DFT results

Q: What does HSE06@PBE give for a sheet of In4Te2SeS (Cm) (1 layer) (remark: doubtful)?
A: The electron affinity χ is 3.97 eV.

Q: What does DFT (LDA) give for the (100) facet of Al2InP3 (Imm2, No. 44) (7.9 Å film)?
A: The electron affinity χ is 4.33 eV.